Relaxed structures from a DFT study of the aqueous cleavage of the Ti-O bond of Ti(OH)3-OTi(OH)3 (a cluster model of TiO2) by HO2⁻ (keeping its O-O bond); 3 further explicit waters

They can include metastable forms and fragments. Learned potentials proposed many of the starting structures.

An intermediate (13 H, 12 O and 2 Ti atoms, charge -1, singlet), relaxed in B3LYP-D4 in a continuum of water:
27
pbc="F F F"
O 1.728 1.7 -2.709
Ti 0.49 1.002 -1.514
O -1.052 0.117 -2.14
O -0.359 2.546 -1.075
O 1.044 0.478 0.151
Ti 0.886 -0.158 1.839
O 1.535 -0.923 -2.144
O 2.586 -0.328 2.581
O 0.119 1.291 2.802
O 0.523 -2.039 1.697
O -0.657 -1.248 2.078
O -2.525 -0.354 0.193
O 0.273 -2.892 -0.845
O -1.897 2.23 1.129
H 1.743 2.661 -2.839
H -0.925 -0.738 -2.579
H -0.942 2.543 -0.263
H 1.093 -1.708 -1.712
H 2.866 -1.109 3.083
H -0.378 1.129 3.618
H -2.049 -0.235 -0.661
H -1.862 -0.77 0.789
H 1.539 -1.105 -3.096
H 0.326 -2.581 0.1
H -0.668 -2.841 -1.073
H -1.187 1.975 1.766
H -2.248 1.36 0.826

An intermediate (13 H, 12 O and 2 Ti atoms, charge -1, singlet), relaxed in B3LYP-D4 in a continuum of water:
27
pbc="F F F"
O -1.17 -2.375 0.647
Ti -2.082 -0.699 0.213
O -3.502 -0.758 1.084
O -2.224 -1.203 -1.641
O -0.658 0.324 1.074
Ti 1.081 0.293 1.259
O 1.474 0.749 -0.581
O 0.447 -1.118 -2.423
O 1.444 1.7 2.428
O 1.264 -1.822 1.035
O 1.252 -1.269 2.391
O 3.434 0.174 1.254
O -0.383 2.262 -1.796
O -2.592 1.308 -0.644
H 0.283 -2.153 0.895
H -2.834 -0.709 -2.207
H -1.577 -2.972 1.291
H 2.403 0.865 -0.831
H -2.839 1.946 0.044
H 0.708 2.178 2.84
H -0.514 -1.152 -2.209
H 3.789 0.016 2.144
H 3.788 -0.551 0.714
H -0.366 2.019 -2.734
H 0.347 1.727 -1.378
H 0.816 -0.484 -1.769
H -1.791 1.703 -1.098

An intermediate (13 H, 12 O and 2 Ti atoms, charge -1, singlet), relaxed in B3LYP-D4 in a continuum of water:
27
pbc="F F F"
O -1.65 -2.178 0.607
Ti -2.237 -0.434 -0.075
O -3.756 -0.223 0.581
O -2.247 -1.103 -1.882
O -0.795 0.445 0.899
Ti 0.878 0.168 1.348
O 1.606 0.438 -0.423
O 0.496 -1.323 -2.336
O 1.212 1.622 2.466
O 0.757 -1.944 1.281
O 0.669 -1.297 2.592
O 3.136 -0.398 1.709
O -2.249 1.577 -1.052
O 0.212 2.205 -1.878
H -0.245 -2.14 1.03
H -0.481 -1.25 -2.234
H -2.221 -2.646 1.232
H 2.551 0.294 -0.577
H 0.793 1.592 -1.35
H 2.053 1.686 2.944
H -2.714 -0.606 -2.569
H 3.786 0.295 1.51
H 3.318 -0.662 2.625
H -2.848 1.657 -1.81
H -1.344 1.846 -1.386
H 0.861 -0.717 -1.654
H 0.46 3.098 -1.597

An intermediate (13 H, 12 O and 2 Ti atoms, charge -1, singlet), relaxed in B3LYP-D4 in a continuum of water:
27
pbc="F F F"
O 0.375 2.108 -1.178
Ti -1.166 1.253 -0.286
O -2.419 -0.025 0.475
O -0.593 -0.536 -1.714
O 0.174 0.485 0.903
Ti 1.519 -0.64 1.002
O 2.962 -0.161 2.086
O 0.858 -2.04 1.969
O 1.759 -1.512 -0.694
O 2.533 1.034 -0.428
O 3.154 0.477 -1.603
O -1.851 -2.205 1.879
O -1.65 2.726 0.735
O -2.298 1.628 -1.758
H 0.271 2.387 -2.098
H -3.283 -0.073 0.042
H -1.261 -1.234 -1.628
H 1.691 1.512 -0.801
H -0.13 -2.155 1.997
H 1.8 -2.478 -0.736
H 2.779 -0.444 -1.561
H -2.091 -1.377 1.366
H -2.275 -2.101 2.743
H -2.341 2.611 1.406
H 0.259 -0.963 -1.443
H 3.455 0.646 1.875
H -2.23 1.078 -2.552

The products' complex (13 H, 12 O and 2 Ti atoms, charge -1, singlet), relaxed in B3LYP-D4 in a continuum of water:
27
pbc="F F F"
O 0.721 -0.833 -1.871
Ti 0.844 -1.767 0.119
O 2.109 -2.989 -0.598
O 0.268 -2.759 1.631
O 1.757 -0.512 0.755
Ti 0.002 2.741 -0.243
O 1.448 3.744 -0.901
O 0.648 1.843 1.214
O -1.172 4.023 0.405
O -1.301 1.572 -1.049
O -0.064 1.686 -1.838
O -1.133 -0.796 0.231
O -1.257 0.472 2.665
O -0.66 -3.275 -1.174
H 0.117 -1.29 -2.475
H 3.032 -2.7 -0.649
H -1.291 -0.494 1.159
H 0.465 0.136 -1.89
H 1.14 0.979 1.06
H -2.004 4.269 -0.028
H -2.065 0.993 2.788
H -1.226 0.042 -0.3
H 1.744 3.683 -1.82
H -0.614 1.091 2.242
H 0.39 -2.365 2.507
H -0.351 -4.194 -1.152
H -1.549 -3.301 -0.787
